DFT results

formula; case; method; remark; segregation energy from a substitutional site in bulk Ir (negative if bound) [eV]
Sn segregated at the Σ7 (321)[-111] symmetric tilt grain boundary in fcc Ir; replacing Ir at the most open boundary site, coverage of one solute atom per 0.83 nm²; DFT (r2SCAN); this method missed its lab check; -0.79